Calculated properties

Compound & Space group & Case & Functional & Remark & Surface energy [J/m²] \\
\hline
orthorhombic calcium metaplumbate (001) & - & 8.5-Å-thick slab & r²SCAN & - & 1.09 \\
cubic Cs2KRhF6 (110) & No. 225 & 9.6-Å-thick slab & r2SCAN+SOC & doubtful: it includes the strain energy of another functional's geometry & 0.41 \\
Ti6CuGa2 & P-62m & (10-10) surface, 18.8 Å film & r²SCAN & - & 2.20 \\
tetragonal V2Mo (110) & No. 139 & 6.4-Å-thick slab & mBEEF & doubtful: it includes the strain energy of another functional's geometry & 2.77 \\
monoclinic Y3Se2S2 (001) & No. 12 & 13.6-Å-thick slab & BEEF-vdW & doubtful: it includes the strain energy of another functional's geometry & 0.51 \\
tetragonal ZrNi2Cu (100) & No. 139 & 5.7-Å-thick slab & HSE & doubtful: it includes the strain energy of another functional's geometry & 2.10 \\
orthorhombic SrLa5Ag6 (100) & No. 65 & 8.0-Å-thick slab & HSE & doubtful: it includes the strain energy of another functional's geometry & 0.75 \\
rhombohedral KBiSTe (11-20) & No. 160 & 4.3-Å-thick slab & HSE & - & 0.16 \\
cubic TiMo2Al (110) & No. 216 & 11.0-Å-thick slab & WC & doubtful: it includes the strain energy of another functional's geometry & 2.23 \\
monoclinic Ti2IrSi2 (010) & No. 12 & 5.8-Å-thick slab & HSE & doubtful: it includes the strain energy of another functional's geometry & 2.54 \\
trigonal Pu2TaRh9 (0001) & No. 164 & 6.8-Å-thick slab & GGA-PBEsol & - & 2.07 \\
trigonal HfTaN2 (10-10) & No. 164 & 10.3-Å-thick slab & HSE12s & doubtful: it includes the strain energy of another functional's geometry & -0.13 \\
orthorhombic Au3In2Sb (010) & No. 63 & 3.7-Å-thick slab & HSE & doubtful: it includes the strain energy of another functional's geometry & 0.51 \\
orthorhombic PbSn2Te3 (010) & No. 71 & 6.3-Å-thick slab & r²SCAN & - & 0.14 \\
tetragonal VSn2 (101) & No. 140 & 8.3-Å-thick slab & HSEsol & doubtful: it includes the strain energy of another functional's geometry & 1.13 \\
tetragonal SrMgTiPt2 (100) & No. 119 & 8.5-Å-thick slab & GGA-PBEsol & - & 1.24 \\
tetragonal NbPt3Al2 (101) & No. 123 & 8.2-Å-thick slab & r²SCAN & - & 1.88 \\
hexagonal LiBaP (11-20) & No. 187 & 17.5-Å-thick slab & GGA-PBEsol & - & 0.76 \\
tetragonal Ti4WRu3 (110) & No. 123 & 10.8-Å-thick slab & HSE & doubtful: it includes the strain energy of another functional's geometry & 3.06 \\
hexagonal Mg3Y3Au2Ga (10-10) & No. 189 & 6.6-Å-thick slab & r²SCAN & - & 1.33 \\
monoclinic HfNb6Mo2 (001) & No. 12 & 9.3-Å-thick slab & r²SCAN & - & 2.42 \\
Sc3PtGa5 & P-62m & (10-10) surface, 5.7 Å film & HSEsol & doubtful: it includes the strain energy of another functional's geometry & 1.83 \\
rhombohedral CoPtNi3 (11-20) & No. 160 & 5.1-Å-thick slab & EAM (force field) & - & 2.28 \\
rock-salt chromium mononitride (001) & - & 4.1-Å-thick slab & r²SCAN & not the ground state; doubtful & 1.35 \\
rhombohedral HgAsP (11-20) & No. 160 & 3.5-Å-thick slab & r²SCAN & - & 0.43 \\
orthorhombic V3W (001) & No. 63 & 6.4-Å-thick slab & PET-OMAD-S (machine-learned potential) & - & 2.80 \\
cubic TiNiCuAl (110) & No. 216 & 4.2-Å-thick slab & PET-OMat-S (machine-learned potential) & - & 1.77 \\
rhombohedral Ti2Pt3Cu3 (10-10) & No. 155 & 8.1-Å-thick slab & GGA-PBEsol & - & 2.11 \\
monoclinic NaSbS2 & C2/c & (001) surface, 11.3 Å film & r²SCAN & - & 0.22 \\
monoclinic CuAl2Se3I (010) & No. 8 & 9.7-Å-thick slab & mBEEF & doubtful: it includes the strain energy of another functional's geometry & 0.43 \\
monoclinic ordered Ge0.75Si0.25C (010) & No. 8 & 6.5-Å-thick slab & LDA & doubtful: it includes the strain energy of another functional's geometry & 1.07 \\
LaFeCN & P4/nmm & (100) surface, 9.0 Å film & PET-OMat-S (machine-learned potential) & - & 1.49 \\